Computed values

optB86b-vdW gives trigonal Sn9Si2C (P3m1) (ε = -2.4% along [1-100], all other strain components zero) a density of states within about 0.4 eV of the Fermi level of 0.224 states/eV per atom.
SOGGA gives ZrTi6C2N5 (Cm) (-3% uniaxial strain along [010], other dimensions held) a density of states within about 0.4 eV of the Fermi level of 0.328 states/eV per atom.
hybrid DFT (HSE06) gives monoclinic Fe5Ni4Si3 (C2/m) a density of states within about 0.4 eV of the Fermi level of 0.347 states/eV per atom, a spin polarisation near the Fermi level of -27.23 % and a largest spin moment on one atom of 2.980 μB.
DFT (r2SCAN) gives tetragonal Co2AlSn (P4/mmm) (P4/mmm ordering, 67% unlike pairs) a density of states within about 0.4 eV of the Fermi level of 0.297 states/eV per atom, a spin polarisation near the Fermi level of 21.68 % and a largest spin moment on one atom of 0.820 μB.
SG4 gives trigonal Nb2Sn3SSe9 (P3m1) a density of states within about 0.4 eV of the Fermi level of 0.303 states/eV per atom.
hybrid DFT (HSE06) predicts that orthorhombic InSb (Cmcm) (ε_biax = -1% in the (010) plane) has a density of states within about 0.4 eV of the Fermi level of 0.314 states/eV per atom.
DFT (r2SCAN) predicts that rhombohedral BiSb3S3 (R-3m) (ε_biax = -2% in the (0001) plane) has a density of states within about 0.4 eV of the Fermi level of 0.087 states/eV per atom.
mBEEF gives orthorhombic La2CuO4 (sheared by +2.25% between the [001] and [100] axes) a density of states within about 0.4 eV of the Fermi level of 0.143 states/eV per atom.
DFT (r2SCAN) gives TiTa2NiAl8 (Pmm2) a density of states within about 0.4 eV of the Fermi level of 0.450 states/eV per atom.
DFT (r2SCAN) gives tetragonal TaPd4Au3 (I4/mmm) (remark: doubtful) a density of states within about 0.4 eV of the Fermi level of 0.422 states/eV per atom.
HSE06+D3(BJ) predicts that trigonal NbPt4Se8Te2 (P3m1) (ε_biax = +1.6% in the (0001) plane) has a density of states within about 0.4 eV of the Fermi level of 0.261 states/eV per atom.
DFT-LDA predicts that TiMoSeTe3 (P-6m2) (on the lattice of NbMoSeTe3) has a density of states within about 0.4 eV of the Fermi level of 0.518 states/eV per atom.
DFT-LDA gives Cr2ZrS4 (C2/m) (no spin) a density of states within about 0.4 eV of the Fermi level of 0.864 states/eV per atom.
WC predicts that Sc5HfN5 (C2/m) has a density of states within about 0.4 eV of the Fermi level of 0.287 states/eV per atom.
OFR2 predicts that monoclinic SnV2S6 (C2/m) (non-spin-polarized) (remark: doubtful: the average over energy may be far from the value at the Fermi level itself, and can even change the other way) has a density of states within about 0.4 eV of the Fermi level of 0.572 states/eV per atom.
hybrid DFT (HSE06) predicts that monoclinic Hf3Nb4N7 (C2/m) has a density of states within about 0.4 eV of the Fermi level of 0.155 states/eV per atom.
r2SCAN+D3(BJ) gives monoclinic WF5 (C2/m) a density of states within about 0.4 eV of the Fermi level of 0.738 states/eV per atom.
r2SCAN+rVV10 gives tetragonal CrAu2 (I4/mmm) (+1.2% [001] uniaxial strain) a density of states within about 0.4 eV of the Fermi level of 0.504 states/eV per atom, a largest spin moment on one atom of 3.768 μB, an orbital moment of the most magnetic element of -0.040 μB, an energy relative to the unstrained cell of 1.062 meV/atom and a uniaxial stress, positive in tension of 1.719 GPa.
hybrid DFT (HSE06) predicts that orthorhombic NbO2 (Pbca) has a density of states within about 0.4 eV of the Fermi level of 0.379 states/eV per atom and an energy relative to the I41/a structure of 138.5 meV/atom.
optPBE-vdW gives Pb3Ge12Si (R3m) a density of states within about 0.4 eV of the Fermi level of 0.123 states/eV per atom.
DFT-LDA gives orthorhombic Mg3PdAu5Zn3 (Imm2) (+1.5% [100] uniaxial strain) a density of states within about 0.4 eV of the Fermi level of 0.257 states/eV per atom.
DFT (PBEsol) predicts that Cu2CdSnTe4 (Aem2) has a density of states within about 0.4 eV of the Fermi level of 0.334 states/eV per atom, a shear modulus (Hill average) of 14.90 GPa, a Young's modulus (Hill average) of 40.56 GPa, a Poisson's ratio (Hill average) of 0.361, a longitudinal speed of sound in a polycrystal of 3.351 km/s and a transverse speed of sound in a polycrystal of 1.563 km/s.
DFT (PBEsol) gives monoclinic LaZnHfAs3 (P2_1/m) (+2.4% [001] uniaxial strain) a density of states within about 0.4 eV of the Fermi level of 0.146 states/eV per atom, an energy relative to the unstrained cell of 3.223 meV/atom and a uniaxial stress, positive in tension of 1.835 GPa.
DFT (PBEsol) predicts that MnB2 (P6/mmm) has a density of states within about 0.4 eV of the Fermi level of 0.272 states/eV per atom, a largest spin moment on one atom of 2.172 μB, a magnetocrystalline anisotropy (positive for an easy axis) of -0.023 meV/atom, a magnetocrystalline anisotropy per volume (positive for an easy axis) of -0.500 MJ/m³ and an orbital moment of the most magnetic element of 0.007 μB. Measurements on it find an ordered moment of 2.6 μB (for Mn, 77 K).
GFN1-xTB (tight binding) gives rhombohedral ZrNb3Se8 (R-3m) (ε_biax = +1.2% in the (0001) plane) (remark: doubtful: it relaxed to a cell whose proportions differ from the given one's by over 8%) a density of states within about 0.4 eV of the Fermi level of 1.112 states/eV per atom, an energy relative to the unstrained cell of 1.699 meV/atom and a mean in-plane stress, positive in tension of 0.792 GPa.
LDA+SOC gives NbMo3Se7Te (P3m1) (+2% biaxial strain in the (0001) plane) (remark: doubtful: the average over energy may be far from the value at the Fermi level itself, and can even change the other way) a density of states within about 0.4 eV of the Fermi level of 0.258 states/eV per atom.
DFT (r2SCAN) gives orthorhombic MoIr (Pnma) (-2% [001] uniaxial strain) a density of states within about 0.4 eV of the Fermi level of 0.738 states/eV per atom, an energy relative to the unstrained cell of 8.701 meV/atom and a uniaxial stress, positive in tension of -9.026 GPa.
DFT (PBEsol) gives orthorhombic Sc8AlInBi2N4 (Imm2) (ε_biax = +3% in the (001) plane) a density of states within about 0.4 eV of the Fermi level of 0.504 states/eV per atom, an energy relative to the unstrained cell of 18.98 meV/atom and a mean in-plane stress, positive in tension of 5.838 GPa.
DFT (PBEsol) gives orthorhombic Pt5Cu2Al7 (Cmmm) a density of states within about 0.4 eV of the Fermi level of 0.244 states/eV per atom.
DFT (PBEsol) predicts that LaCoGe (P4/nmm) (spins alternating (100) planes) (remark: doubtful) has a density of states within about 0.4 eV of the Fermi level of 0.773 states/eV per atom and a largest spin moment on one atom of 0.446 μB.
DFT (PBEsol) predicts that rhombohedral WCo4NiSi9 (R3m) (-3.6% [1-100] uniaxial strain) has a density of states within about 0.4 eV of the Fermi level of 0.346 states/eV per atom, an energy relative to the unstrained cell of 12.73 meV/atom and a uniaxial stress, positive in tension of -8.710 GPa.
DFT-LDA predicts that rhombohedral Sc8AsP3Se4 (R-3m) has a density of states within about 0.4 eV of the Fermi level of 0.409 states/eV per atom.